DFT results

## GaF3(01-12) at its fivefold site, reaction Ga* + 3 F* + 2 Htfac(g) → Ga vacancy + GaF(tfac)2(g) + 2 HF(g) (tfac = trifluoroacetylacetonate) at a top Ga atom (originally bonded to 5 F), 2.01 nm² cell
rev-vdW-DF2//r2SCAN+rVV10 results
remark: r2SCAN+rVV10 missed its lab check on which materials etch
energy change of the overall reaction per etched atom: 2.96 eV